DFT-PBEsol gives SiC (space group P3m1) a relative energy E$_{rel}$ (reference: P63mc structure) of 1.02 meV/atom.